DFT-r2SCAN gives B at the Σ5 symmetric tilt grain boundary on the (310) plane with [001] tilt axis in fcc Ir (replacing the least crowded iridium atom, one solute atom for every 0.94 nm²) (remark: this method missed its lab check; the solute relaxes over 1 Å off that site) a solute binding energy relative to an interstitial site in bulk Ir, negative if bound of -0.21 eV.